DFT results

aqueous [TiCl2(H2O)4]²⁺, octahedral, singlet by ωB97M-V/SMD//B3LYP-D4 with no outer waters -> lowest Wiberg index of any titanium–chlorine bond 1.11, Ti–Cl Wiberg bond index (highest value) 1.15, WBI_min(Ti–OH2) 0.39, maximum titanium–water bond order (Wiberg) 0.49